First-principles data

According to DFT (r2SCAN), Y2Cu(SO4)2(TeO3)2 in No. 2 has a first moment of the normalized yttrium partial phonon density of states of 177 cm-1, a first moment of the normalized copper partial phonon density of states of 206 cm-1, a first moment of the normalized tellurium partial phonon density of states of 185 cm-1, a first moment of the normalized sulfur partial phonon density of states of 684 cm-1 and a first moment of the normalized oxygen partial phonon density of states of 476 cm-1.

According to r2SCAN+SOC, hole-type charge carriers in α-Zn2V2O7 has a thermoelectric power (TEP) at room temperature with doping of 1e+18 per cubic centimetre of 649 μV K⁻¹, a thermoelectric power (TEP) at room temperature with doping of 1e+19 per cubic centimetre of 451 μV K⁻¹, a thermoelectric power (TEP) at room temperature with doping of 1e+20 per cubic centimetre of 257 μV K⁻¹ and a thermoelectric power (TEP) at room temperature with doping of 1e+21 per cubic centimetre of 93 μV K⁻¹.

According to DFT (r2SCAN), TaW7 in No. 229 has an upper limit of the phonon spectrum of 228 cm-1, a centroid of the phonon DOS of 165 cm-1, a Debye temp. (from avg. phonon frequency) of 316 K, a largest gap in the vibrational density of states (VDOS) of 0 cm-1, a zero-point vibrational energy (ZPVE) of 30.7 meV per atom and a c_V(298 K) of 0.129 J g⁻¹ K⁻¹.

At the HSE06+SOC level, AgTaS3 in No. 63 shows an undoped Seebeck coefficient at room temperature of 64 μV K⁻¹, an undoped Seebeck coefficient at 600 K of 53 μV K⁻¹ and an undoped Seebeck coefficient at 900 K of 48 μV K⁻¹.